{"compound": "monoclinic CsGaSe₂", "space_group": "C2/c", "method": "GGA-PBEsol", "compression modulus [GPa]": 14}